At the r²SCAN level, HfTa2C3 (P-3m1, #164) shows an E_f of -0.85 eV atom⁻¹.
According to r2SCAN+rVV10, Ta3Al2N (P4_132, #213) has an E_f of -0.74 eV atom⁻¹.
At the r2SCAN+rVV10 level, CsCu2Se3 (Cmcm, #63) shows an E_f of -0.54 eV atom⁻¹.
According to r²SCAN, CoOs2B2 (P4/mbm, #127) has an E_f of -0.03 eV atom⁻¹.
At the r²SCAN level, Sr7PbTa32O88 (P312, #149) shows an E_f of -3.18 eV atom⁻¹.
According to r²SCAN, Pd5B2 (C2/c, #15) has an E_f of -0.26 eV atom⁻¹. Experimentally, it has a formation enthalpy of -179.3 kJ/mol (Mn5C2 type).
At the r2SCAN+rVV10 level, Ni4Au2Si7 (C2/m) shows an E_f of -0.34 eV atom⁻¹.
According to r²SCAN, FeCo4Al (C2/m, #12) has an E_f of -0.21 eV atom⁻¹.
At the r2SCAN+U level, K2NiF4-type Sr2FeO4 shows an E_f of -2.52 eV atom⁻¹.
At the r2SCAN+rVV10 level, LaTa3O9 (Cmcm, #63) shows an E_f of -3.31 eV atom⁻¹.
According to r²SCAN, La2Au6Sn (P-3m1) has an E_f of -0.69 eV atom⁻¹.
According to r2SCAN+rVV10, MgHgCd2Se4 (I-42m, #121) has an E_f of -0.78 eV atom⁻¹.
At the r2SCANh level, Bi23AlGe2O40 (P1, #1) shows an E_f of -1.39 eV atom⁻¹.
According to HSE06, Cu2ZnSnSeS3 (P1, #1) has an E_f of -0.57 eV atom⁻¹.
According to r²SCAN, ScPtGa (Pnma, #62) has an E_f of -1.15 eV atom⁻¹.
According to r²SCAN, Hf20V20C30F (C2/m, #12) (NM calculation) has an E_f of -0.86 eV atom⁻¹.
According to r²SCAN, ScF (scandium monofluoride) (R-3m, #166) has an E_f of -1.98 eV atom⁻¹.
At the rev-vdW-DF2 level, ScIn2Te4 (R-3m, #166) shows an E_f of -0.56 eV atom⁻¹.
At the r²SCAN level, ScCu4Sn (F-43m) shows an E_f of -0.20 eV atom⁻¹.
At the r2SCANh level, Mg8Cd3BeS12 (P1, #1) shows an E_f of -1.41 eV atom⁻¹.
According to r²SCAN, Cu8Ga7TaO16 (P1) has an E_f of -1.39 eV atom⁻¹.
At the r²SCAN level, BaRh3Si2 (Imma) shows an E_f of -0.88 eV atom⁻¹.
According to r²SCAN, Zr3C2 (C2/m) (no spin) has an E_f of -0.82 eV atom⁻¹.
According to r2SCAN+rVV10, CaZrGeO5 (P-1) has an E_f of -3.03 eV atom⁻¹.
At the HSEsol level, Ca5Pb2MgBr16 (Cm, #8) shows an E_f of -1.84 eV atom⁻¹.
According to r²SCAN, Mg3Zn11 (P-6m2) has an E_f of -0.02 eV atom⁻¹.
According to HSE06+D3, wurtzite mercury telluride has an E_f of -0.19 eV atom⁻¹. Measurements on HgTe (cubic, F-43m) find a formation enthalpy of -32.2 kJ/mol, or -0.167 eV/atom (298 K).
According to r2SCAN+rVV10, Hg3Cd8WTe12 (P1, #1) has an E_f of -0.23 eV atom⁻¹.
At the vdW-DF-cx level, Mg3MoO6 (R-3, #148) shows an E_f of -2.52 eV atom⁻¹.
According to r²SCAN, ErCo2In (Pmma) has an E_f of -0.31 eV atom⁻¹.
According to r²SCAN, FePd2Au (P4/mmm, #123) has an E_f of -0.14 eV atom⁻¹.
According to r²SCAN, La2Au2O5(OH) (P1, #1) has an E_f of -1.96 eV atom⁻¹.